Computed values

Q: What does GGA-PBEsol give for alpha-tellurium dioxide [P4_12_12, #92] (uniaxial [110] strain of -3.6%)?
A: The theoretical VBM–CBM gap is 2.66 eV.
Experiment gives unstrained TeO2 (α, P41212) an optical gap of 3.75 eV.

Task: estimate the GGA-PBEsol result for Ta3Nb3C2N4 [Cm] (+1% biaxial strain in the (001) plane).
Answer: distance from C to its farthest first-shell neighbor 2.239 angstrom and perpendicular strain ε⊥ along the (001) normal -0.734 %

Q: What does HSE06@PBE give for β-magnesium chloride?
A: The theoretical VBM–CBM gap is 6.94 eV.
When MgCl2 (R-3m) is measured, the band gap is 9.2 eV.

Task: estimate the GGA-PBE result for Al2NP [P3m1, #156] (uniaxial [1-100] strain of +1.2%).
Answer: strain energy per atom 0.983 meV/atom and uniaxial normal stress (compression negative) 1.825 GPa